Simulation summary

LDA on r2SCAN+rVV10 geometries predicts that an oxygen vacancy point defect sitting on the 180° wall between polar domains, wall plane (11-20), in ZnO with the wurtzite (B4) structure (armchair polarity-inversion boundary, defect charge 0, one per 116 Å² of interface, migration without kinks or bulging) (remark: not checked against measurements) has a barrier to the wall stepping through the defect in the more favorable direction of 1.037 eV, an activation energy of the single wall step that crosses the defect, taken in the harder direction of 1.038 eV, an Ea for domain-wall motion past the defect (overall, easy direction) of 1.146 eV, an Ea for domain-wall motion past the defect (overall, hard direction) of 1.146 eV and an intrinsic domain-wall motion barrier (no defect) for the same wall area of 1.039 eV. r2SCAN on r2SCAN+rVV10 geometries gives Si in place of Hf at the 180° domain wall on (010) in polar orthorhombic (Pca21) Hf0.5Zr0.5O2 (with the tetragonal pattern reversed and the polar layers in register, which is locally Pbca, cations ordered in planes that alternate along c, at +1% biaxial strain across the polar axis, charge 0, defect at (0, 0, 0) of the non-polar parent's cell, one defect per 53 Å² of wall, wall moving with oxygen crossing the cation plane) (remark: not checked against measurements; a lower path may be missing) a barrier to the wall stepping through the defect in the more favorable direction of 0.726 eV, an activation energy of the single wall step that crosses the defect, taken in the harder direction of 1.028 eV, an Ea for domain-wall motion past the defect (overall, easy direction) of 1.373 eV and an Ea for domain-wall motion past the defect (overall, hard direction) of 1.374 eV.